DFT results

Formula  Symmetry  System  Functional  Remark  Result
tetragonal BaSr$_3$Ti$_4$O$_{12}$  I4mm  $\mathrm{Bi_{Ti}}$  r2SCAN, against HSE06's band edges  -  donor depth below E$_c$ 1.08 eV; acceptor ionisation energy (E$_A$ − E$_V$) 2.26 eV; deepest defect energy level (above the VBM or below the CBM, whichever is closer) 1.08 eV; defect-related photoluminescence (PL) peak energy 1.28 eV; classical barrier for nonradiative carrier capture 0.52 eV
(110)-oriented CsCl-type MgAg surface  -  -  DFT-r2SCAN  -  ΔE_H$_2$O* (r2SCAN) -0.63 eV; ΔE_NH$_3$* (r2SCAN) -0.80 eV; adsorption energy of H$_2$O relative to that of NH$_3$ at the r²SCAN level 0.169 eV
monoclinic AgCdInSe$_3$  Cc  -  r2SCAN+rVV10  -  shear modulus 13 GPa; Young's modulus of elasticity 36 GPa
triclinic Bi$_{14}$WO$_{24}$  P1  $\mathrm{Si_{Bi}}$  the study of a defect (r2SCAN, against HSE06's band edges, with one trapped carrier's self-interaction removed)  -  defect formation energy for a midgap Fermi level, minimized over the allowed atomic chemical potentials 1.39 eV
rhombohedral Al4C3  R-3m  -  DFT-r2SCAN  -  shear modulus 124 GPa; Young's modulus of elasticity 300 GPa
orthorhombic Ba$_3$ZnNb$_2$O$_9$  Cmmm  $\mathrm{Va_{O}}^{×}$  DFT-r2SCAN  -  net moment change per monovacancy (ΔM$_{vac}$) 0.00 μB
hexagonal Mg$_2$PtSi  P6$_3$/mmc  -  DFT-r2SCAN  -  total magnetic moment per atom 0.00 μ_B/atom
orthorhombic Ca$_2$TmInSe$_5$  Cmc2$_1$  -  r2SCAN+rVV10  -  formation enthalpy -1.78 eV per atom
(0001)-oriented hexagonal LaAg$_2$Al$_3$ surface  P6/mmm  sites: 1  RPA, on RPBE's structures  -  E$_{ads}$(H) from the RPA -0.26 eV
tetragonal FeNi$_{15}$Sb$_4$  P4/mmm  -  DFT-r2SCAN  -  compression modulus 185 GPa
α-Zn$_2$P$_2$O$_7$  -  -  DFT-HSE06  -  theoretical band gap 5.94 eV
CeAuSb  P63/mmc  -  DFT-r2SCAN  the magnetic order is undecided  total magnetic moment per atom 0.00 μ_B/atom
alpha-Mg$_2$GeO$_4$  -  -  a calculation of effective masses (r2SCAN on HSE06's structure, without spin-orbit coupling)  -  splitting between the spin-up and spin-down valence band maxima 0.00 eV
monoclinic Zn$_8$O$_2$(AsO$_3$)(BO$_3$)$_2$(OH)$_3$  C2  -  r2SCANh  -  V/N 12.5 A^3/atom
rhombohedral Nb$_2$Cr$_2$C$_3$  R$\bar{3}$m  -  r2SCAN+rVV10  -  largest site-resolved magnetic moment 1.94 μB; magnetic polarization J 0.00 T; unsigned degree of spin polarisation at E$_F$ 0.00 %; energy of the lowest non-ferromagnetic order relative to the ferromagnetic state -139 meV per magnetic atom
monoclinic Hg$_{12}$Cd$_{11}$NiO$_{24}$  C2/m  -  DFT-HSE06  -  theoretical band gap 1.79 eV
hexagonal Ba$_3$GaN$_3$  P6$_3$/m  -  the study of doping limits (r2SCAN+rVV10, against HSE06's band edges)  -  n-type pinning energy below the CBM -0.93 eV; p-type Fermi-level pinning energy above the valence-band maximum 0.86 eV
hexagonal La$_5$Ir$_{19}$P$_{12}$  P$\bar{6}$2m  -  DFT-PBEsol  -  shear modulus 86 GPa; Young's modulus of elasticity 230 GPa
tetragonal MgZr$_3$Os$_2$  P4/mmm  -  r2SCAN+rVV10  -  theoretical band gap 0.00 eV
triclinic Ca$_{16}$MnV$_{15}$O$_{48}$  P$\bar{1}$  -  r2SCAN+U  -  total magnetic moment per atom 0.15 μ_B/atom
tetragonal Tm$_2$Cu$_2$Hg  P4/mbm  -  DFT-r2SCAN  -  compression modulus 86 GPa
orthorhombic Os$_2$Ge  Pnma  -  DFT-r2SCAN  -  V/N 14.1 A^3/atom
triclinic Nb$_{48}$GaSi$_{15}$  P1  -  DFT-r2SCAN  -  theoretical band gap 0.00 eV
trigonal Ni$_7$TiO$_{16}$  P$\bar{3}$m1  -  r2SCAN+U+rVV10  -  total magnetic moment per atom 0.00 μ_B/atom